[DFT (r2SCAN)] NiSi₂ in Fm-3m, one C atom captured by the Si monovacancy, 4-fold Si-coordinated C, one Ni atom transferred from the Ni to the Si sublattice (remark: not checked against measurements): binding energy E_b between the vacancy and the C interstitial (zero-point vibrations omitted, positive if binding is favourable) = 0.70 eV, E_b of interstitial C to the vacancy (with ZPE, E_b > 0 for attraction) = 0.70 eV
[RPBE on rescaled r²SCAN geometries] TiB₂ in P6/mmm, one C atom captured by the B monovacancy, C coordinated by 3 B (remark: not checked against measurements): binding energy E_b between the vacancy and the C interstitial (zero-point vibrations omitted, positive if binding is favourable) = 7.58 eV, zero-point-corrected vacancy binding energy E_bind of interstitial C (ZPE from r2SCAN, positive when binding is favorable) = 7.62 eV
[RPBE on rescaled r²SCAN geometries] Ti₅Si₃ in P6₃/mcm, one C atom captured by the Si monovacancy, C coordinated by 6 Ti (remark: not checked against measurements): binding energy E_b between the vacancy and the C interstitial (zero-point vibrations omitted, positive if binding is favourable) = 0.24 eV, zero-point-corrected vacancy binding energy E_bind of interstitial C (ZPE from r2SCAN, positive when binding is favorable) = 0.24 eV
[PBEsol on rescaled r²SCAN geometries] RuTi in Pm-3m, one C atom captured by the Ru monovacancy, C with 1 Ru and 4 Ti neighbors (remark: not checked against measurements): binding energy E_b between the vacancy and the C interstitial (zero-point vibrations omitted, positive if binding is favourable) = 1.00 eV, zero-point-corrected vacancy binding energy E_bind of interstitial C (ZPE from r2SCAN, positive when binding is favorable) = 1.01 eV